Simulation summary

Calculations on an isolated neutral Pd–Ta atom pair (lowest state found, E(AB) − E(A) − E(B)) with scalar-relativistic r²SCAN (remark: not checked against measurements; lacks spin-orbit coupling, which matters here) yield an interaction energy ΔE_int at 1.8 Å of 0.493 eV, an interaction energy ΔE_int at 2 Å of -2.415 eV and an interaction energy ΔE_int at 2.2 Å of -3.220 eV.